{"formula": "vacancy-compensated Ca-doped Hf0.5Zr0.5O2 (monoclinic, P21/c) with 3.12% Ca on cation sites and 1.56% vacancies on O sites", "case": "lattice-matched to the polar phase's (111) plane under 0% biaxial strain, own minimum-energy orientation, cation disorder from a single Zr16Hf15CaO63 SQS", "xc": "r²SCAN+rVV10", "remark": "the monoclinic phase is strongly distorted", "Z*(Ca), mean [e]": 2.56, "Z*(Hf), mean [e]": 5.21, "Z*(Zr), mean [e]": 5.28, "Z*(O), mean [e]": -2.62}
{"formula": "cubic magnesia", "sg": "#225", "case": "under uniaxial tension along [110], all other stress components relaxed", "xc": "HSE06 on r²SCAN geometries", "remark": "the same calculation in r2SCAN missed its lab check; in r2SCAN an instability sets in before the peak", "ideal tensile strength (ITS) estimate at the critical strain from r2SCAN [GPa]": 34.1}
{"formula": "AbA/BaB/AcA/BaB/AbA-stacked 5-layer WS2", "case": "sites labeled bottom to top, uppercase for anions and lowercase for cations", "xc": "rev-vdW-DF2", "remark": "not checked against measurements", "change in average atomic-site electrostatic potential from layer 1 to layer 2 (numbered from the bottom up) [mV]": 8.3, "change in average atomic-site electrostatic potential from layer 2 to layer 3 (numbered from the bottom up) [mV]": -59.7, "change in average atomic-site electrostatic potential from layer 3 to layer 4 (numbered from the bottom up) [mV]": 59.7, "change in average atomic-site electrostatic potential from layer 4 to layer 5 (numbered from the bottom up) [mV]": -8.3}
{"formula": "amorphous indium gallium zinc oxide with an atomic ratio of In:Ga:Zn = 1:3:6", "case": "Zn atom (bonded to 4 O; to 6 O without the defect; 3.44 Å from the defect) at an O vacancy holding one H (charge -1; as H on metal; the missing O was bonded to 2 In, 1 Ga and 1 Zn; nearest metals In at 2.0 Å, Zn at 2.0 Å, Ga at 2.5 Å, In at 2.6 Å and Zn at 3.1 Å)", "xc": "HSE06 on r²SCAN geometries", "remark": "such values missed their lab check; a learned potential made the glass; the structure isn't a minimum in HSE06; metals trap two of the electrons, and in HSE06 such forms are almost never as stable as charge +1; includes a lasting rearrangement of the glass", "⁶⁷Zn C_Q [MHz]": -17.4}
{"formula": "wurtzite gallium(III) nitride", "case": "substitutional arsenic on the nitrogen site, charge state q = 0", "xc": "r²SCAN", "on-site spring constant k_min of arsenic in the most compliant direction [eV/Å²]": 21.8, "on-site IFC of As (intermediate axis) [eV/Å²]": 21.8, "on-site spring constant k_max of arsenic in the direction of greatest stiffness [eV/Å²]": 22.4}
{"formula": "the gas-phase dissociative ionization e⁻ + SnMe(NH2) → SnMe⁺ + NH2 + 2 e⁻", "xc": "CCSD(T)//ωB97X-D3(BJ)", "remark": "not checked against measurements", "E_th (thermochemical, 0 K) [eV]": 10.04}
{"formula": "oxidation of the Ge–Si bond in the SiGe cluster model Ge(SiH3)(OH)2-SiH3 by H2O2 in aqueous solution", "case": "1 M etchant, +3 explicit H2O, multi-step oxidation", "xc": "r²SCAN-D4/SMD//B3LYP-D4", "remark": "this method missed its lab check", "ΔG of the product complex vs. separated reactants (25 °C) [kJ mol⁻¹]": -438.1}
{"formula": "amorphous Ga2O3", "case": "O atom (bonded to 4 Ga; to 3 Ga without the defect; 2.72 Å from the defect) at an O vacancy holding one H (charge +1; as H on metal; the missing O was bonded to 3 Ga; nearest metals Ga at 1.7 Å, Ga at 1.8 Å, Ga at 2.4 Å, Ga at 3.0 Å and Ga at 3.1 Å)", "xc": "LAK on r²SCAN geometries", "remark": "such values missed their lab check; a learned potential made the glass; includes a lasting rearrangement of the glass", "¹⁷O quadrupole coupling C_Q (eQV_zz/h) [MHz]": 3.05}